the gas-phase dissociative electron attachment e⁻ + Mo(CO)2(PH3) → Mo(CO)(PH3)⁻ (rearranged) + CO was studied in CCSD(T)//ωB97X-D3(BJ) (remark: not checked against measurements; some of this molecule's thresholds have a large triples correction), where its thermochemical threshold energy at 0 K equals 0.18 eV.

Within DFT-r2SCAN, polar o-HfO₂ with 6.25% of the cations replaced by Ce (film orientation (111), biaxial strain +2%, one Hf₃₀Ce₂O₆₄ SQS, switching path: uniform, polar ↔ spacer layer swap) (remark: not checked against measurements) is found to have an energy of the reversed state relative to the start, with the dopants left in place of 0.0 meV per formula unit and a spontaneous polarization (half the charge switched along c) of 44.2 μC/cm².

the aqueous cleavage of the Si-N bond of Si(NH2)3-NHSiH3 (a cluster model of silicon nitride) by H2PO4⁻ (3 further explicit waters, etchant at 1 mol/L, associative path) was studied in ωB97M-V/C-PCM//B3LYP-D4 (remark: this method missed its lab check), where its Gibbs energy of the reactant complex relative to the separated reactants (25 °C) equals 17.5 kJ/mol, its Gibbs energy of the first transition state relative to the separated reactants (Si-O forms, 25 °C) equals 44.9 kJ/mol, its Gibbs energy of the first intermediate relative to the separated reactants (adduct, 25 °C) equals -7.8 kJ/mol, its Gibbs energy of the second transition state relative to the separated reactants (H transfer, 25 °C) equals 6.4 kJ/mol, its Gibbs energy of the second intermediate relative to the separated reactants (adduct, 25 °C) equals 8.3 kJ/mol and its Gibbs energy of the third transition state relative to the separated reactants (Si-N breaks, 25 °C) equals 22.9 kJ/mol.

An ordered monolayer of the phosphonic acid C4H11O3P (R-PO(OH)2 → RPO3H* + H*, R = butyl, H* on a surface anion) on bare wurtzite ZnO(10-10) (molecular coverage 2.98 nm⁻², 1 per periodic cell) was studied in rev-vdW-DF2 (remark: not checked against measurements), where its reaction energy per molecule (from the uncoated surface and the gas, negative if favourable) equals -3.53 eV and its reaction energy per area (from the uncoated surface and the gas, negative if favourable) equals -10.5 eV/nm².

A pair made of a F interstitial defect and Mg substituting for Zn in monoclinic IGZO (P2/m, #10) (Ga and Zn ordered in rows, charge 0, spin 1/2, about C1 symmetry, nucleus: O with 1 Ga at 1.88 Å and 2 Zn at 1.97 to 2.02 Å, 2.27 Å from the atom with the most spin) was studied in DFT-HSE06 (remark: a lower, rearranged state exists), where its principal ¹⁷O hyperfine value (smallest in size) equals -21.9 MHz, its principal ¹⁷O hyperfine value (middle in size) equals -22.3 MHz, its principal ¹⁷O hyperfine value (largest in size) equals -181 MHz and its core-polarization part of the isotropic ¹⁷O hyperfine coupling equals 45.2 MHz.

Within rev-vdW-DF2 on r2SCAN+rVV10 geometries, the reaction Ta-O + NH3 → Ta-NH2 + H-O of one molecule with one Ta-O bond in vitreous Ta₂O₅ (one bond selected for low ETS, r = 2.04 Å, CN(attacked Ta) = 6 O, CN(leaving O) = 2 Ta, θ(Ta–O–Ta) = 110°) (remark: barely checked against measurements; a learned potential made the glass; other bonds change too; probably about 0.2 eV too low, to judge by coupled cluster on molecules; the search is unsure in glasses with a metal; includes the molecule's move from another atom, where it may react more easily; the attacked bond doesn't fully break) is found to have an activation barrier (from the molecule's lowest state beside the bond) of 0.89 eV.

Within HSE06-D3//r2SCAN+rVV10, atomic Cl adsorbed on amorphous HfO2 with 6.7 F per nm² (θ = 0.84 nm⁻²) (remark: not checked against measurements; one small patch, and a learned potential made the glass; the surface is metastable, as it has a lower form) is found to have an adsorption energy (negative if bound) of -1.20 eV and an adsorption energy (against half a free Cl2 molecule) of 0.11 eV.

Within DFT-HSE06, a pair made of a H interstitial defect and the N vacancy in sinoite (disilicon dinitride oxide) (charge -1, spin 1/2, about C1 symmetry, nucleus: N with 3 Si at 1.71 to 1.78 Å, 3.21 Å from the atom with the most spin) (remark: this charge is never the stable one) is found to have an isotropic ¹⁴N hyperfine coupling a of 31.0 MHz, an axial ¹⁴N hyperfine coupling b (A∥ = a + 2b) of 2.23 MHz, a quadrupole coupling eQVzz/h of ¹⁴N of -2.20 MHz, a field-gradient asymmetry η of 0.36, a net spin on the atom (in its Voronoi cell) of 0.056 electrons and a net s spin on the atom (in its PAW sphere) of 0.010 electrons.